Computed values

| Compound | Space group | System | Method | Remark | Result |
|---|---|---|---|---|---|
| Fe | No. 225 | neutral H interstitial, 27 atoms per supercell | GGA-PBEsol | doubtful: the cells may be in different spin or electronic states, so their differences needn't come from the stated change | density of states within about 0.4 eV of the Fermi level 1.454 states/eV per atom; spin polarisation near the Fermi level -1.80 %; net spin moment of the cell 3.486 μB; largest spin moment on one atom 1.267 μB |
| WReO$_6$ | No. 65 | neutral O vacancy (site 6 of 6), 24 atoms per supercell | revTPSS | - | density of states within about 0.4 eV of the Fermi level 0.263 states/eV per atom |
| TiW$_2$SnS$_8$ | No. 12 | - | GGA-PBE | - | density of states within about 0.4 eV of the Fermi level 0.416 states/eV per atom; highest zone-centre vibration of the computed cell 362.2 cm⁻¹ |
| MnPtFe$_6$ | No. 123 | neutral Pt vacancy, 32 atoms per supercell | r²SCAN | - | density of states within about 0.4 eV of the Fermi level 0.720 states/eV per atom; spin polarisation near the Fermi level -49.61 %; net spin moment of the cell 80.18 μB; largest spin moment on one atom 3.204 μB |
| IrCu7 | P4/mmm | - | GGA-PBEsol | - | density of states within about 0.4 eV of the Fermi level 0.509 states/eV per atom |
| Li$_2$IrIn | No. 216 | neutral Ir vacancy, 32 atoms per supercell | GGA-PBE | - | density of states within about 0.4 eV of the Fermi level 0.346 states/eV per atom |
| CsCl-type NiAl | - | - | r²SCAN | - | density of states within about 0.4 eV of the Fermi level 0.422 states/eV per atom; highest zone-centre vibration of the computed cell 362.8 cm⁻¹ |
| ZrPtSSe$_3$ | No. 156 | N dopant on a S site, 1/4 substitution | rev-vdW-DF2 | - | density of states within about 0.4 eV of the Fermi level 0.235 states/eV per atom |
| TiMoP | Pmn21 | W substituting for Mo (7-fold site), 12.5% W | GGA-PBEsol | - | density of states within about 0.4 eV of the Fermi level 0.577 states/eV per atom |
| Au2ZnSnTe4 | I-42m | In substituting for Sn, 1 in 4 | GGA-PBEsol | - | density of states within about 0.4 eV of the Fermi level 0.262 states/eV per atom |
| TaNbCN | No. 156 | - | GGA-PBEsol | - | density of states within about 0.4 eV of the Fermi level 0.491 states/eV per atom |
| PtPdNi$_2$ | No. 47 | neutral Pt vacancy, 32 atoms per supercell | GGA-PBE | - | density of states within about 0.4 eV of the Fermi level 1.483 states/eV per atom; spin polarisation near the Fermi level -53.09 %; net spin moment of the cell 17.34 μB; largest spin moment on one atom 0.850 μB |
| TiSn$_3$S$_4$Se$_4$ | No. 12 | - | WC | - | density of states within about 0.4 eV of the Fermi level 0.306 states/eV per atom |
| Hf3Zr2N5 | Immm | C substituting for N (site 3 of 3), 20% C | revPBE | - | density of states within about 0.4 eV of the Fermi level 0.286 states/eV per atom |
| fcc In | - | neutral H interstitial, 27 atoms per supercell | GGA-PBE | - | density of states within about 0.4 eV of the Fermi level 0.457 states/eV per atom |
| FePtNi | P3m1 | Cu substituting for Pt, 11.1% Cu | GGA-PBEsol | - | density of states within about 0.4 eV of the Fermi level 0.988 states/eV per atom; spin polarisation near the Fermi level -48.21 %; net spin moment of the cell 32.84 μB; largest spin moment on one atom 2.754 μB |
| 1T-TiS$_2$ | - | - | r2SCAN+D3(BJ) | doubtful: the average over energy may be far from the value at the Fermi level itself, and can even change the other way | density of states within about 0.4 eV of the Fermi level 0.128 states/eV per atom |
| hexagonal ReB$_2$ | - | - | SCAN | - | density of states within about 0.4 eV of the Fermi level 0.206 states/eV per atom |
| HfWN$_2$ | No. 187 | - | GGA-PBE | - | density of states within about 0.4 eV of the Fermi level 0.190 states/eV per atom |
| ZrPtSi$_2$ | No. 26 | - | rVV10 | - | density of states within about 0.4 eV of the Fermi level 0.466 states/eV per atom |
| WMoO$_2$S$_2$ | No. 187 | neutral W vacancy, 24 atoms per supercell | r2SCAN+SOC | - | density of states within about 0.4 eV of the Fermi level 0.324 states/eV per atom |
| Mg$_3$AsBi | No. 25 | - | GGA-PBE | - | density of states within about 0.4 eV of the Fermi level 0.084 states/eV per atom; highest zone-centre vibration of the computed cell 297.9 cm⁻¹ |
| Mo₂WVS₈ | #25 | - | GFN1-xTB (tight binding) | doubtful: it relaxed to a cell whose proportions differ from the given one's by over 8% | density of states within about 0.4 eV of the Fermi level 0.439 states/eV per atom; shear modulus (Hill average) 23.64 GPa; Young's modulus (Hill average) 61.46 GPa; highest zone-centre vibration of the computed cell 432.5 cm⁻¹; energy of mixing from W3VS8 and Mo3VS8 in the Pmm2 structure -21.40 meV/atom; Poisson's ratio (Hill average) 0.300 |
| In$_3$GaGeTe$_5$ | No. 5 | P dopant on a Te site (site 5 of 5), 1/15 substitution | rev-vdW-DF2 | - | density of states within about 0.4 eV of the Fermi level 0.389 states/eV per atom |
| HfTi$_7$Si$_8$ | No. 6 | neutral Si vacancy (site 7 of 8), 32 atoms per supercell | GGA-PBE | - | density of states within about 0.4 eV of the Fermi level 0.533 states/eV per atom |
| AuCu3-type LuPd$_3$ | - | neutral Lu-on-Pd antisite defect, 32 atoms per supercell | GGA-PBEsol | doubtful | density of states within about 0.4 eV of the Fermi level 0.241 states/eV per atom |
| LiYAgP2 | P2/m | - | vdW-DF-cx | - | density of states within about 0.4 eV of the Fermi level 0.333 states/eV per atom |
| C15 CaAl$_2$ | - | Zn dopant on an Al site, 1/16 substitution | TPSS | - | density of states within about 0.4 eV of the Fermi level 0.522 states/eV per atom |
| Pd$_2$GeSi | No. 31 | - | r²SCAN | - | density of states within about 0.4 eV of the Fermi level 0.273 states/eV per atom |
| Li$_2$MgBi | No. 123 | In dopant on a Bi site, 1/8 substitution | r2SCAN+rVV10 | doubtful | density of states within about 0.4 eV of the Fermi level 0.276 states/eV per atom |
| Ta$_2$TiGe$_2$Si$_4$ | No. 21 | - | optB88-vdW | - | density of states within about 0.4 eV of the Fermi level 0.296 states/eV per atom; energy of mixing from Ta3Ge2Si4 and Ti3Ge2Si4 in the C222 structure -25.78 meV/atom |
| Ge7C | P3m1 | neutral Ge vacancy (site 7 of 7), 32-atom cell | GGA-PBEsol | - | density of states within about 0.4 eV of the Fermi level 0.240 states/eV per atom |